Calculated properties

Formula; Space group; System; Functional; Near-Fermi-level density of states (DOS, window half-width ≈ 0.2 eV) [states/eV per atom]; Spin polarization ratio near the Fermi energy [%]; Largest atomic spin magnetic moment [μ_B]
MnNiTe2 (10-10); P-3m1; 3.5 Å thick; WC; 0.692; -12.82; 4.255